First-principles data

We ran Tersoff (force field) on GeSi$_{2}$ [#164] ((0001)-plane biaxial strain: +2.4%) (remark: without LO-TO splitting) and found that its top zone-centre optical mode is 507 cm-1.

When SnSi$_{2}$C$_{3}$ [#156] is calculated with PET-OMAD-S+D3(BJ) (machine-learned potential) (remark: without LO-TO splitting), the top zone-centre optical mode is 865 cm-1.

We ran GGA-PBEsol on titanium monosilicide [#65] ((010)-plane biaxial strain: +1%) (remark: without LO-TO splitting) and found that its top zone-centre optical mode is 355 cm-1.

We ran GGA-PBEsol on KAsO2 [Pbcm] (+1% biaxial strain in the (100) plane) (remark: without LO-TO splitting) and found that its top zone-centre optical mode is 823 cm-1.

When InAlPAs [#160] is calculated with optB88-vdW (remark: without LO-TO splitting), the top zone-centre optical mode is 363 cm-1.

When rock-salt niobium(IV) carbide [#225] is calculated with LDA (remark: without LO-TO splitting), the top zone-centre optical mode is 549 cm-1. Experiment gives NbC (Fm-3m) a zone-centre TO phonon of 567 cm⁻¹ (zone-centre optical mode, TO and LO not distinguished).

We ran GGA-PBEsol on Mg$_{2}$ZrTiO$_{6}$ [#123] (remark: without LO-TO splitting) and found that its top zone-centre optical mode is 861 cm-1.

We ran GGA-PBE on GeS2O6 [P21/c] (remark: without LO-TO splitting) and found that its top zone-centre optical mode is 934 cm-1.